Simulation summary

DD-PBE0 on HSE06 geometries predicts that the zinc vacancy complexed with the hydrogen interstitial in wurtzite ZnO in P63mc (charge +1, spin 1, about Cs symmetry, nucleus: Zn with 4 O at 1.94 to 2.01 Å, 2.01 Å from the atom with the most spin, mean of 2 alike, the higher in isotropic coupling's size of 2 such) has a ⁶⁷Zn electric quadrupole coupling e²qQ/h of 17.7 MHz and a net spin within the atom's Voronoi cell of 0.006 electrons.